{"compound": "tetragonal CoMn3Y2Ge4", "space_group": "#115", "method": "PBEsol", "ΔE_f [eV atom⁻¹]": -0.56}
{"compound": "triclinic ordered P2Te0.25Se2.75", "space_group": "#1", "method": "r2SCAN", "remark": "doubtful: it includes the strain energy of another functional's geometry", "ΔE_f [eV atom⁻¹]": -0.05}
{"compound": "monoclinic AlAsSe", "space_group": "#11", "method": "TM", "remark": "doubtful: it includes the strain energy of another functional's geometry", "ΔE_f [eV atom⁻¹]": -0.50}
{"compound": "Hf2TaS5Te", "space_group": "P3m1", "method": "r²SCAN+rVV10", "ΔE_f [eV atom⁻¹]": -1.46}
{"compound": "RhCu2Al4", "space_group": "Cmmm", "method": "MS2", "remark": "doubtful: it includes the strain energy of another functional's geometry", "ΔE_f [eV atom⁻¹]": -0.49}
{"compound": "Lu2Sc6SbAs7", "space_group": "Imm2", "method": "r2SCAN", "ΔE_f [eV atom⁻¹]": -1.54}
{"compound": "orthorhombic Sc2S2Se", "space_group": "#71", "method": "r2SCAN", "ΔE_f [eV atom⁻¹]": -2.12}
{"compound": "monoclinic Cr2GaNaO8", "space_group": "#12", "method": "LAK", "remark": "doubtful: it includes the strain energy of another functional's geometry", "ΔE_f [eV atom⁻¹]": -1.89}
{"compound": "hexagonal Co2B3", "space_group": "#194", "method": "PET-OMat-S (machine-learned potential)", "ΔE_f [eV atom⁻¹]": -0.13}
{"compound": "Ca2LiIn3Al4", "space_group": "P-4m2", "method": "HSE06", "remark": "doubtful: it includes the strain energy of another functional's geometry", "ΔE_f [eV atom⁻¹]": -0.23}
{"compound": "trigonal HfZnF6", "space_group": "#163", "method": "PBEsol", "ΔE_f [eV atom⁻¹]": -3.25}
{"compound": "CuScTe2", "space_group": "I-42d", "method": "PBEsol", "ΔE_f [eV atom⁻¹]": -0.56}
{"compound": "C5H8NO3PS", "space_group": "P21/c", "method": "r²SCAN+D4", "remark": "doubtful: it includes the strain energy of another functional's geometry", "ΔE_f [eV atom⁻¹]": -0.61}
{"compound": "hexagonal MoHgF6", "space_group": "#194", "method": "WC", "remark": "doubtful: it includes the strain energy of another functional's geometry", "ΔE_f [eV atom⁻¹]": -2.13}
{"compound": "rhombohedral Pt2VS6", "space_group": "#148", "system": "FM", "method": "r2SCAN", "remark": "doubtful: it includes the strain energy of another functional's geometry", "ΔE_f [eV atom⁻¹]": -0.57}
{"compound": "monoclinic Sn4In3", "space_group": "#12", "method": "PBEsol", "ΔE_f [eV atom⁻¹]": 0.07}
{"compound": "Ba3InO4F", "space_group": "I4/mcm", "method": "HSE06", "ΔE_f [eV atom⁻¹]": -2.62}
{"compound": "orthorhombic MoTi4GeSi2", "space_group": "#44", "method": "OFR2", "remark": "doubtful: it includes the strain energy of another functional's geometry", "ΔE_f [eV atom⁻¹]": -0.43}
{"compound": "rhombohedral InB4P3N2", "space_group": "#160", "method": "r²SCAN+rVV10", "ΔE_f [eV atom⁻¹]": -0.24}
{"compound": "Cu3Sn", "space_group": "I4/mmm", "method": "AM05", "ΔE_f [eV atom⁻¹]": 0.04, "observed": "Cu3Sn (orthorhombic Cu3Ti type, Pmmn): formation enthalpy = -32.8 kJ/mol"}
{"compound": "tetragonal Ag2SrS2", "space_group": "#139", "method": "RPA@r²SCAN", "remark": "doubtful: it includes the strain energy of another functional's geometry", "ΔE_f [eV atom⁻¹]": -1.00}
{"compound": "trigonal MnTiTe4", "space_group": "#164", "method": "vdW-DF-cx", "remark": "doubtful: it includes the strain energy of another functional's geometry", "ΔE_f [eV atom⁻¹]": -0.44}
{"compound": "monoclinic ZnCdMg2Te4", "space_group": "#8", "method": "PBEsol", "ΔE_f [eV atom⁻¹]": -0.59}
{"compound": "orthorhombic NbV2B4", "space_group": "#71", "method": "PBEsol", "ΔE_f [eV atom⁻¹]": -0.86}